## a Σ3(111) grain boundary in Cu, second form
PET-MAD (a learned potential) results
volume expansion per unit boundary area: 0.0115 Å